{"formula": "hexagonal AgGeLa3S7", "sg": "P63, no. 173", "case": "(0001) plane strained biaxially by -2%", "xc": "r²SCAN", "harmonic average of the effective mass of holes over crystal directions [m_e]": 0.978, "strain energy [meV per atom]": 6.158, "avg. in-plane stress (+ = tension) [GPa]": -2.009}